Calculated properties

Within PBE+D3(BJ), ordered BiTeCl0.5I0.5 (P3m1) (remark: without LO-TO splitting) is found to have a maximum zone-center phonon frequency (no LO-TO splitting) of 176 1/cm.

Within SevenNet-l3i5 (machine-learned potential), chalcopyrite magnesium silicon phosphide (remark: without LO-TO splitting) is found to have a maximum zone-center phonon frequency (no LO-TO splitting) of 427 1/cm.

Within SevenNet-0 (machine-learned potential), ordered Ba0.8Sr0.2O (I4/mmm) (remark: without LO-TO splitting) is found to have a maximum zone-center phonon frequency (no LO-TO splitting) of 364 1/cm.

Within DFT-PBEsol, ordered Sc0.5In0.5N (R-3m) (remark: without LO-TO splitting) is found to have a maximum zone-center phonon frequency (no LO-TO splitting) of 581 1/cm.